Simulation summary

At the DFT-PBEsol level, the (202̄3) surface plane of hexagonal LaCuSi (space group P6₃/mmc, hexagonal) shows a surface energy γ of 1.27 J/m^2.